First-principles data

Within DFT-HSE06, the (11-20) face of CuPt-ordered AsIn2P (8.4-Å-thick slab) is found to have an IP of 5.43 eV.
A Sn_Al center in AlAsInP (Pmm2, #25) (1/8 substitution) was studied in PET-OMat-S (machine-learned potential), where its substitution energy equals 1.24 eV.
A C_N center in AsIn2N (P3m1, #156) (1/9 substitution) was studied in PBE+D3 (remark: doubtful: it includes the strain energy of another functional's geometry), where its substitution energy equals 1.48 eV.
Within DFT (LDA), BiSb3Te6 (Pm, #6) (remark: doubtful: it includes the strain energy of another functional's geometry) is found to have a formation energy of -0.14 eV per atom.
Within DFT-PBEsol, a neutral C_N center (site 2 of 2) in CN3Zr4 (C2/m, #12) (32-atom supercell, elemental reference states) is found to have a ΔE_f of 2.44 eV.
Within DFT-HSE06, a free-standing 2D crystal of PSbSe6Sr2 is found to have a computed E_g of 2.63 eV.
Within DFT-r2SCAN, the (100) face of Ge2LaPd2 (I4/mmm, #139) (6.5-Å-thick slab) (remark: doubtful: it includes the strain energy of another functional's geometry) is found to have a surface energy of 1.31 J/m².
Within DFT-PBE, the (11-20) face of delafossite CuLaO2 (R-3m, #166) (5.8-Å-thick slab) is found to have an IP of 3.31 eV.
The (11-20) face of CGeSi2 (R3m, #160) (6.6-Å-thick slab) was studied in DFT-PBE, where its near-Fermi-level density of states (DOS, window half-width ≈ 0.2 eV) equals 0.319 states/eV per atom.
Within HSE06@PBE, the (010) surface of BaSnS2 (P21/c) (18.7 Å film) is found to have a conduction band minimum below the vacuum level of 1.78 eV.
Within DFT-PBEsol, a Ba_Cs center in vacancy-ordered double perovskite Cs2I6Zr (doped with 25% barium) is found to have a total magnetic moment per cell of 1 μB and a largest atomic spin magnetic moment of 0.348 μB.
Within DFT-PBE, AlGa4In2O12Sc (P1, #1) is found to have a direction-averaged hole mass m_h (harmonic mean) of 0.918 m_0.
The (0001) surface of PbTi3 (P63/mmc) (9.4 Å film) was studied in SevenNet-l3i5 (machine-learned potential), where its surface energy equals 0.90 J/m².
A C_N center (site 3 of 6) in AlGaN2 (P3m1, #156) (1/24 substitution) was studied in DFT-PBEsol, where its lattice parameter along the a axis equals 3.152 angstrom, its length of lattice vector c equals 15.35 angstrom, its average of the 4 shortest interatomic distances from the doping site equals 1.955 angstrom and its relative change in volume per atom equals 0.768 %.
The (11-20) face of GaIn2P2Sb (P3m1, #156) (8.5-Å-thick slab) was studied in DFT-HSE06, where its conduction band minimum below the vacuum level equals 3.70 eV.
Within DFT-PBEsol, the (100) face of GaLiSSe (Pmn21, #31) (7.8-Å-thick slab) is found to have a conduction band minimum below the vacuum level of 3.83 eV.